{"compound": "NaAlSi", "system": "(100) slab, approximately 8 Å thick, with Tl on the outermost Al sites", "method": "PBE+D3(BJ)", "WF [eV]": 3.66}
{"compound": "VS₂", "space_group": "P3̄m1", "system": "2D sheet, 4L", "method": "PBE+D3(BJ)", "WF [eV]": 5.53}
{"compound": "HfZrN2", "space_group": "P-6m2", "system": "(11-20) surface, 9.4 Å film", "method": "vdW-DF-cx", "WF [eV]": 3.28}
{"compound": "B2 AuMg(1 1 0) slab", "system": "18.4 Å thick layer", "method": "DFT (PBEsol)", "WF [eV]": 4.18}
{"compound": "hcp Al(101̄0) slab", "system": "4.9 Å thick layer", "method": "revPBE+D3(BJ)", "WF [eV]": 3.86, "measured": "Al (Fm-3m): work function = 4.2 eV (average value)"}
{"compound": "NiO", "system": "(001) slab, approximately 10 Å thick, with Cu on the outermost Ni sites", "method": "DFT-LDA", "remark": "doubtful", "WF [eV]": 4.77}
{"compound": "HfTiNbN₃(0 1 0) slab", "space_group": "Imm2", "system": "6.5 Å thick layer", "method": "DFT (PBEsol)", "WF [eV]": 2.63}
{"compound": "TaMoS4", "space_group": "Cm", "system": "sheet, 1 layer", "method": "rev-vdW-DF2", "WF [eV]": 6.16}
{"compound": "MoFe₂B₄", "system": "(001) slab, approximately 12 Å thick, with Co on the outermost Fe sites", "method": "DFT (PBEsol)", "WF [eV]": 5.18}
{"compound": "PdCuSn₂(0 1 0) slab", "space_group": "Pnnm", "system": "10.6 Å thick layer", "method": "DFT (PBE)", "WF [eV]": 4.27}
{"compound": "GaBNSb(112̄0) slab", "space_group": "P3m1", "system": "8.6 Å thick layer", "method": "DFT (PBE)", "remark": "doubtful", "WF [eV]": 4.18}
{"compound": "CoNiGeSi", "space_group": "Pmn21", "system": "(010) surface, 16.0 Å film", "method": "DFT (PBE)", "WF [eV]": 4.69}